Within HSE06, Sn replacing Al (Sn(Al)) in non-crystalline Zr18.18Al18.18O63.64 (mean over sites) (remark: this method failed its lab check; a learned potential made the glass) is found to have a transition level above valence band (+1/0) of 3.87 eV, a transition level below conduction band (+1/0) of 1.41 eV, a transition level above valence band (0/-1) of 3.09 eV, a transition level below conduction band (0/-1) of 2.18 eV, a transition level above valence band (+1/-1) of 3.48 eV and a transition level below conduction band (+1/-1) of 1.79 eV. Within r2SCAN+rVV10, non-crystalline As28Sb32S40 (remark: a learned potential made the glass) is found to have a density of 4.384 g/cm³, a Young's modulus of 21.749 GPa, a mean coordination of 2.647, a mean bond length of 2.518 Å and a formation energy of -0.070 eV/atom. Within r2SCAN+rVV10, non-crystalline 53.6TiO2·37.2GeO2·9.3Al2O3 (remark: a learned potential made the glass) is found to have a harmonic heat capacity (100 K) of 0.226 J/(g K), a harmonic heat capacity (150 K) of 0.358 J/(g K), a harmonic heat capacity (200 K) of 0.465 J/(g K), a harmonic heat capacity (250 K) of 0.548 J/(g K), a harmonic heat capacity (300 K) of 0.612 J/(g K) and a harmonic heat capacity (400 K) of 0.699 J/(g K). Within r2SCAN+rVV10, non-crystalline Si0.95Sr0.05O0.818N0.755 (remark: a learned potential made the glass) is found to have a harmonic heat capacity (100 K) of 0.201 J/(g K), a harmonic heat capacity (150 K) of 0.343 J/(g K), a harmonic heat capacity (200 K) of 0.471 J/(g K), a harmonic heat capacity (250 K) of 0.582 J/(g K), a harmonic heat capacity (300 K) of 0.676 J/(g K) and a harmonic heat capacity (400 K) of 0.818 J/(g K). non-crystalline Ge16Te63Se21 was studied in r2SCAN+rVV10 (remark: a learned potential made the glass; its conductivities tend to be high), where its Cahill-Pohl minimum thermal conductivity at 300 K equals 0.23 W/(m K), its Cahill-Pohl minimum thermal conductivity at high temperature equals 0.23 W/(m K), its longitudinal speed of sound equals 2.10 km/s and its transverse speed of sound equals 1.12 km/s. amorphous Zr50Co36Ni14 was studied in r²SCAN (remark: a learned potential made the glass), where its density equals 7.583 g/cm³, its mean coordination equals 12.16, its mean bond length equals 2.870 Å and its formation energy equals -0.158 eV/atom. amorphous Zr52La48 oxide was studied in r2SCAN+rVV10 (remark: a learned potential made the glass), where its density equals 5.780 g/cm³, its Young's modulus equals 100.235 GPa, its mean coordination of the cations equals 6.486, its mean bond length equals 2.297 Å and its formation energy equals -3.720 eV/atom. Within HSE06, P on O's site in amorphous LaAlO3 (mean over sites) (remark: this method failed its lab check; a learned potential made the glass) is found to have a transition level above valence band (+1/0) of 3.54 eV, a transition level below conduction band (+1/0) of 1.73 eV, a transition level above valence band (0/-1) of 2.54 eV, a transition level below conduction band (0/-1) of 2.72 eV, a transition level above valence band (+1/-1) of 3.04 eV and a transition level below conduction band (+1/-1) of 2.22 eV.